## low-density amorphous InGaZnO4 (4.75 g/cm³), Zn atom (bonded to 4 O at 1.92 to 2.05 Å), pristine structure from quench run 6
HSE06 on r2SCAN geometries results
remark: such values missed their lab check; a learned potential made the glass
⁶⁷Zn quadrupolar coupling constant C_Q: 21.4 MHz